Simulation summary

compound  case  theory  remark  result
reaction Ru(acac)3* → Ru(CH3C(O)CHC(CH2)O)(acac)2* + H* on Ru(10-15) precovered with 5.9 O per nm²  1.69 nm² cell, acac: acetylacetonate  r2SCAN+rVV10//rev-vdW-DF2  the same calculation in rev-vdW-DF2 missed its lab check on clean surfaces' barriers; the layer rearranges into a higher form than its reference, and a lower one may exist; the search may have missed a lower arrangement of the layer  activation barrier relative to the adsorbed reactant 0.32 eV; apparent activation energy relative to the gas-phase reactant -3.61 eV; transition-state destabilization relative to the clean surface, both energies referenced to the gas (positive = less stable) 2.37 eV
the reaction Ni(PF3)* → Ni* + PF3* on Al-terminated NiAl(100)  -  rev-vdW-DF2  this method missed its lab check; only an estimate, as no saddle converged  activation barrier relative to the adsorbed reactant 1.15 eV
SiF3CH3* → SiF2CH3* + F* on the Ni/Si-terminated NiSi(010) surface (lattice parameters b < a < c)  -  RPBE//rev-vdW-DF2  the reactant is unbound in this method, so this means little  activation barrier relative to the adsorbed reactant 1.12 eV
(CH3)2NNH2* → N(CH3)2* + NH2* elementary step on rhodium (111) with 1.9 acac ligands per square nanometre  1.57 nm² cell, acac: acetylacetonate  optB88-vdW//rev-vdW-DF2  the same calculation in rev-vdW-DF2 missed its lab check on clean surfaces' barriers  activation barrier relative to the adsorbed reactant 0.54 eV
Cl loss from adsorbed RhCl(CO)2 to give Rh(CO)2* and Cl* on the Al/Rh termination of RhAl(110) after preadsorption of 11.9 H atoms nm⁻²  1.01 nm² cell  r2SCAN+rVV10//rev-vdW-DF2  the same calculation in rev-vdW-DF2 missed its lab check on clean surfaces' barriers; the barrier may be too high, as the path starts above the reactants' lowest state; the saddle has no imaginary mode on a rigid slab  activation barrier relative to the adsorbed reactant 0.70 eV; apparent activation energy relative to the gas-phase reactant -2.54 eV
reaction MoH2Cp2* → MoH2(cyclo[CCHCHCHCH])(Cp)* + H* on Mo(110) precovered with 4.6 H per nm²  1.75 nm² cell  rev-vdW-DF2  this method missed its lab check on clean surfaces' barriers; an adsorbate's ring lies on the surface, and has nearly left its metal  activation barrier relative to the adsorbed reactant 0.92 eV
the reaction COH* → OH* + C* on Al-terminated Ni2Al3(10-11)  -  r2SCAN+rVV10//rev-vdW-DF2  the same calculation in rev-vdW-DF2 missed its lab check  activation barrier relative to the adsorbed reactant 0.09 eV
O elimination from cyclo[CH(O)CHCHCHCHCH]* to give C6H6* and O* on the (100) facet of Ir  -  r2SCAN+rVV10//rev-vdW-DF2  the same calculation in rev-vdW-DF2 missed its lab check  activation barrier relative to the adsorbed reactant 0.35 eV